{"compound": "BaSiTeO₆", "space_group": "P312", "method": "DFT (r2SCAN)", "rms displacement at 298 K (Ba, c) [Å]": 0.073, "rms displacement at 298 K (Ba, perpendicular to c) [Å]": 0.096, "rms displacement at 298 K (Si, c) [Å]": 0.077, "rms displacement at 298 K (Si, perpendicular to c) [Å]": 0.061, "rms displacement at 298 K (Te, c) [Å]": 0.070, "rms displacement at 298 K (Te, perpendicular to c) [Å]": 0.055}
{"compound": "ordered Mg₀.₅Zn₀.₅Ag", "space_group": "Fm-3m", "method": "DFT (r2SCAN)", "phonon energy below which half of the resistivity at 77 K lies [meV]": 8.6}
{"compound": "FeCr2O4", "space_group": "I41/amd", "system": "at 600 K", "method": "r²SCAN+U", "frequency below which heat is carried in 100 nm grains (50%) [cm-1]": 103, "frequency below which heat is carried in 100 nm grains (90%) [cm-1]": 312}
{"compound": "Al₃Mn₂", "space_group": "P4₁32", "method": "DFT (r2SCAN)", "highest mode slope [cm-1/GPa]": 7.0, "highest mode Gruneisen parameter": 1.65, "least Gruneisen parameter of modes from 50 cm-1": 1.0, "bulk modulus [GPa]": 84}